Simulation summary

| Formula | Symmetry | System | Functional | Remark | Result |
|---|---|---|---|---|---|
| gas-phase reaction SiH4 + H2S → SiH3(SH) + H2 | - | - | transition-state theory on CCSD(T)//PBE0-D3(BJ) | not checked against measurements; the barrier from the reactants' complex may be much higher | log10 of the pseudo-first-order rate constant in s⁻¹ at 100 Pa of co-reactant and 200 °C -19.6; log10 of the pseudo-first-order rate constant in s⁻¹ at 100 Pa of co-reactant and 300 °C -15.5; log10 of the pseudo-first-order rate constant in s⁻¹ at 100 Pa of co-reactant and 400 °C -12.5 |
| rhombohedral GaInZnO₄ | R3m | Sb substituting for Ga, ordered cell, neutral defect | HSE06 (partly with r2SCAN force constants) + T-matrix | not checked against measurements; the real, disordered material conducts heat much less well | resonant frequency of phonon–defect scattering 1.5 THz |
| dissociation of adsorbed cyclo[C(CH₂CH₃)CH₂CH₂CH₂CH₂] into cyclo[C(CH₂CH₃)CH₂CH₂CH₂CH]* and H* on Al/Ni-terminated NiAl(110) | - | - | r2SCAN+rVV10//rev-vdW-DF2 | the same calculation in rev-vdW-DF2 missed its lab check | energy barrier for the surface reaction from the adsorbed initial state 0.25 eV |
| ferroelectric orthorhombic HfO₂ | - | Al substituting for Hf paired with F substituting for O, lowest-energy structure taken separately for each charge | DD-r2SCAN | not checked against measurements | lowest principal elastic dipole moment at charge 0 (positive sign: defect expands the lattice) -8.2 eV; intermediate eigenvalue of the elastic dipole tensor in charge state 0 (positive for lattice expansion) -4.2 eV; largest principal value of the elastic dipole tensor in charge state 0 (positive for lattice expansion) 2.6 eV |
| W(110) with 3.5×10¹⁴ O/cm² on its terrace | - | etch step *WO2 + *O → WO3(g) (the W is an adatom, and takes O from the terrace), 1.13 nm² surface cell | r2SCAN+rVV10 | - | zero-point correction to the activation barrier -0.03 eV; ΔZPE of reaction with the products at infinite separation -0.02 eV |
| γ-VH₂ | Fm-3m | - | rev-vdW-DF2 | not checked against measurements | formation energy -0.2 eV/atom |
| a shorted capacitor of tetragonal (P4mm) PbTiO3 (001) between RuO2-ended SrRuO3(001) electrodes | - | 17 cation planes thick, ending in PbO, cubic perovskite SrRuO3 strained to fit the film, abrupt single-domain model, with Ba in place of all the outermost cations at its top interface, polarized away from the top interface, planes counted from the interface that the polarization points away from | r2SCAN+rVV10 | not checked against measurements | average Bader charge of the cations in cation plane 13 1.44 e; average Bader charge of the cations in cation plane 14 2.31 e; average Bader charge of the cations in cation plane 15 1.43 e; average Bader charge of the cations in cation plane 16 2.30 e; average Bader charge of the cations in cation plane 17 1.44 e |
| In-Ga-Zn oxide (amorphous, 2:1:2 metal atomic ratio) | - | Ga atom (bonded to 5 O; 3.65 Å from the defect) at an O vacancy holding two H (charge +2; as one H on metal and a hydroxyl; the missing O was bonded to 1 In, 1 Ga and 2 Zn; nearest metals Zn at 1.8 Å, Zn at 2.0 Å, Ga at 2.2 Å, In at 2.9 Å and Zn at 3.3 Å) | DFT (r2SCAN) | such values missed their lab check; a learned potential made the glass | ⁷¹Ga C_Q -15.2 MHz; ηQ 0.34 |
| Ge-I | - | interstitial F, charge state -1, free-carrier scattering neglected, defect concentration 1 × 10²⁰ cm⁻³ | PBEsol (partly with r2SCAN force constants) + T-matrix and Boltzmann transport | the same calculation in r2SCAN missed its lab check on dopants that give free carriers; the host's gap nearly or wholly closes in this functional | mode-averaged phonon-defect scattering rate at ν = 0.5 THz 0.0089 ns⁻¹; mode-averaged phonon-defect scattering rate at ν = 1 THz 0.21 ns⁻¹; mode-averaged phonon-defect scattering rate at ν = 1.5 THz 9.5 ns⁻¹; mode-averaged phonon-defect scattering rate at ν = 2 THz 54 ns⁻¹; mode-averaged phonon-defect scattering rate at ν = 3 THz 30 ns⁻¹; mode-averaged phonon-defect scattering rate at ν = 4 THz 4.5 ns⁻¹ |
| hexagonal Sn₃Ba | P6₃/mmc | r²SCAN geometry | r2SCAN + spin-orbit coupling + Boltzmann transport with a constant mean free path | the same calculation in r2SCAN missed its lab check; so anisotropic that a polycrystal's value can lie far from the mean | single-band carrier concentration at 295 K from the absolute value of the mean RH 0.699 ×10²² cm⁻³; Hall mobility per nanometre of carrier mean free path (T = 295 K) 4.53 cm²/Vs |
| 4H-SiC | - | Cl substituting for C paired with a C vacancy defect, both defect sites at hexagonal (h) C positions, net magnetization 0 μB in charge state +1 and 1 μB in charge state 0 | HISS + one-dimensional multiphonon theory with HSE06 coupling | the carrier changes its orbital on the way; from an extrapolated curve; near or past the s-wave limit, so it only shows fast capture; such values missed their lab check badly, and real capture can be far faster | direct NMP electron capture cross section, 300 K, charge state +1 1.5e-13 cm² |
| reaction cyclo[C(C(C)(CH))CHCHCCHCH]* → CHCHC(C(C)(CH))CHCHC* on Ru(10-11) | - | - | rev-vdW-DF2 | this method missed its lab check | energy barrier for the surface reaction from the adsorbed initial state 1.03 eV |
| beta-Si₃N₄ | P6₃/m | interstitial H paired with interstitial O, spin-polarized, total moment 0 μB at charge state +1 and 1 μB at charge state 0 | DFT (r2SCAN) | one charge is never the lowest (negative U); such values missed their lab check | effective phonon energy ħΩ in charge state +1, along the +1/0 configuration coordinate 88 meV; ΔE_rel at q = 0, initial geometry q = +1 3.86 eV; Huang–Rhys factor in charge state 0, starting from the geometry of charge state +1 61; effective phonon energy ħΩ in charge state 0, along the +1/0 configuration coordinate 61 meV |
| amorphous In-Ga oxide (In:Ga = 1:2) | - | In atom (neighbours O at 2.04, 2.13, 2.13, 2.15 and 2.16 Å; nearest metal Ga at 3.01 Å; 4.63 Å from the defect) at an O vacancy (charge +1; the missing O was bonded to 3 Ga; nearest metals Ga at 1.8 Å, Ga at 2.0 Å, Ga at 2.2 Å, In at 3.3 Å and Ga at 3.4 Å) | HSE06 on r2SCAN geometries | not checked against measurements; a learned potential made the glass; this method's Ga and In couplings were 30 to 70% too small in two measured radicals; the isotropic part lacks core polarization; this form is never the stable one in HSE06 | a_iso(¹¹⁵In) 67.8 MHz; principal hyperfine parameter Aii of ¹¹⁵In (smallest in magnitude) 65.4 MHz; intermediate-magnitude principal value of the ¹¹⁵In hyperfine tensor 65.6 MHz; ¹¹⁵In A-tensor principal value (largest by absolute value) 72.5 MHz |
| gas-phase EI fragmentation pathway CHFCl + e⁻ → CHCl + F⁺ + 2e⁻ | - | - | PBE0-D3(BJ)//ωB97X-D3(BJ) | not checked against measurements; a ground state's spin is unsure | thermochemical threshold at 0 K 22.48 eV |
| Ir(111), with a quarter layer of O in fcc hollows (2×2) | - | Cl atom (in Cl2P; bonded to P) of reacted PCl3 (split into Cl2P (on Ir and O) and Cl (on Ir)), coverage 0.98 per nm² | RPBE ΔSCF on r2SCAN+rVV10 geometries | its lab check passed, but had no case like this; other products may be lower | Cl 2p3/2 core-electron binding energy (CEBE) from EF on a scale anchored to one measured line 199.04 eV |